At the PBE+D3(BJ) level, Sc2As2Te3 (space group R-3m) shows a mass density of 5.847 g/cm^3, a mean nearest-neighbour distance of 2.864 Å, a unit cell dimension a of 3.755 Å, a c of 43.44 Å and a mean distance d_avg of the 12 nearest atoms from the As site of 3.366 Å.
At the GGA-PBEsol level, a two-dimensional crystal of WMoO6 shows a hole eff. mass (directional harmonic avg.) of 1.226 m_0.
At the GGA-PBEsol level, Al2AsSb (space group P-4m2) shows a hole eff. mass (directional harmonic avg.) of 0.185 m_0, a Voigt–Reuss–Hill shear modulus of 33.58 GPa, a VRH-averaged elastic modulus E of 85.29 GPa, an elastic stiffness c11 of 113.1 GPa and an elastic stiffness c12 of 26.14 GPa.
According to GGA-PBE, rock-salt columbium carbide has a density of states within about 0.2 eV of the Fermi energy of 0.372 states/eV per atom, an average electron speed at the Fermi level of 8.022 10⁵ m/s, a directionally averaged bare plasma frequency of 7.453 eV and a direction-averaged resistivity scaling figure of merit (ρ0λ) of 7.175 10⁻¹⁶ Ω m².
At the LDA level, ilmenite TiFeO3 (space group R-3) (-2.4% biaxial strain in the (0001) plane) shows a density of states within about 0.2 eV of the Fermi energy of 0.364 states/eV per atom, a spin polarization ratio near the Fermi energy of -100 %, a highest spin moment of any atom of 3.612 Bohr magnetons, an elastic strain energy of 14.15 meV atom⁻¹ and an average in-plane normal stress (+ tensile, − compressive) of -9.758 GPa. Experimentally, unstrained TiFeO3 (R-3) has an ordered moment of 4 μB (for Fe, approximate, neutron diffraction).
At the revPBE level, SrGa2 (space group P6/mmm) shows a density of states within about 0.2 eV of the Fermi energy of 0.451 states/eV per atom and an average electron speed at the Fermi level of 5.311 10⁵ m/s.
At the PBE+U level, Rb6CoGe2O8 (space group P-1) shows a net magnetization of 0.18 μB/atom.
According to SevenNet-l3i5 (machine-learned potential), Ba2ZrTiO6 (space group Pmm2) has an atomic volume of 14.5 Å3/atom.
According to PW91, SnCdSeTe (space group R3m) (remark: doubtful: it includes the strain energy of another functional's geometry) has a formation energy from the elements of -0.36 eV atom⁻¹.
At the rigid-ion Morse (force field) level, MgZn3O4 (space group P3m1) (-2.4% (11-20) biaxial strain) shows an elastic strain energy of 5.206 meV atom⁻¹ and an average in-plane normal stress (+ tensile, − compressive) of -2.673 GPa.
At the GGA-PBEsol level, ScGa2AlN4 (space group P-42m) shows a one-third of the trace of the high-frequency dielectric tensor of 6.085, a static refractive index n(0) averaged over directions of 2.467 and an optical birefringence (extraordinary minus ordinary) of -0.025.
According to WC, InSb (indium monoantimonide) (uniaxial strain ∥ [111]: +1.6%, transverse dimensions constant) has a calculated band-gap energy of 0.00 eV. Measurements on unstrained InSb (cubic, F-43m) find a band gap of 0.18 eV (300 K).
According to MACE-MPA-0 (machine-learned potential), CaMg4Ta (space group P-6m2) has a bulk modulus B0 of 37 GPa.
According to PW91, GeSc2Se2Te2 (space group R3m) has a calculated band-gap energy of 0.00 eV.
According to GGA-PBEsol, Ca2RuSnO6 (space group I4/m) has a mass density of 5.482 g/cm^3, a mean nearest-neighbour distance of 2.072 Å, a unit cell dimension a of 5.471 Å, a c of 8.014 Å and a mean distance d_avg of the 8 nearest atoms from the Ca site of 2.578 Å.
According to PBE+D3(BJ), low quartz (silicon(IV) oxide) (+1.5% (11-20) biaxial strain) has an elastic strain energy of 1.921 meV atom⁻¹ and an average in-plane normal stress (+ tensile, − compressive) of 1.619 GPa.